Calculated properties

SSeZn2 (P3m1, No. 156) / PBEsol / average volume per atom 21 Å³ per atom
Bi2FeO6Sc (R3, No. 146), V_Bi× (site 2 of 2), calculated in a cell of 30 atoms / WC (remark: not the ground state; doubtful: the cell may not be fully relaxed) / cell spin magnetic moment 10 Bohr magnetons / maximum local spin moment 3.942 Bohr magnetons
Na2SeO (P4/mmm) / MACE-MPA-0 (machine-learned potential) / average volume per atom 16 Å³ per atom
Ge2Sn (P3m1, No. 156) / PET-OMat-S (machine-learned potential) / E_form 0.0 eV per atom
MoO6W (P2_1/m, No. 11), N_O (site 2 of 6), 8.33% N substitution / r2SCAN / cell spin magnetic moment 1 Bohr magnetons / maximum local spin moment 0.550 Bohr magnetons
(100) As2Ga5PSb2 surface (Imm2, No. 44), film thickness 6.3 Å / PBE / surface formation energy 0.5 J/m2
MgTe2Zn (P3m1, No. 156), As_Te (site 5 of 6), 5.56% As substitution / PBEsol (remark: doubtful) / cell spin magnetic moment 0.470 Bohr magnetons / maximum local spin moment 0.090 Bohr magnetons
Hf3Se8Zr (P-3m1, No. 164), Cl_Se (site 3 of 4), 1 out of 24 / PBE+D3(BJ) (remark: doubtful) / cell spin magnetic moment 0.433 Bohr magnetons / maximum local spin moment 0.080 Bohr magnetons
NaGaBr4 (Cmcm) / LDA (remark: doubtful: it includes the strain energy of another functional's geometry) / E_form -1.3 eV per atom
carbon, N_C in a sheet, 12.5% N substitution / HSEsol (remark: doubtful) / calculated largest E_g near the Fermi energy 0.552 eV / cell spin magnetic moment 0.333 Bohr magnetons / maximum local spin moment 0.070 Bohr magnetons
B4CHf2Nb4 (C2, No. 5) / PET-OMat-S (machine-learned potential) / bulk elastic modulus 196 GPa
HfN (P63/mmc) / r2SCAN / density of states N(E) averaged over approximately E_F ± 0.2 eV 0.220 states/eV per atom / average v_F 7.698 10⁵ m/s
CdAlGaS4 (I-4) / PET-OMAD-S (machine-learned potential) / G_H 23.22 GPa / E_VRH 58.62 GPa / stiffness matrix element C11 62.90 GPa / stiffness matrix element C12 29.04 GPa / stiffness matrix element C13 32.77 GPa / stiffness matrix element C33 55.23 GPa
(10-10) FeNi surface (R-3m, No. 166), film thickness 5.8 Å / MACE-MPA-0 (machine-learned potential) / surface formation energy 2.3 J/m2
CrCl3 (C2/m), sheet, 1 layer / HSE03 / IP 8.3 eV
(100) Pb2SSe surface (P4/nmm, No. 129), film thickness 6.4 Å / WC (remark: doubtful: it includes the strain energy of another functional's geometry) / surface formation energy 0.6 J/m2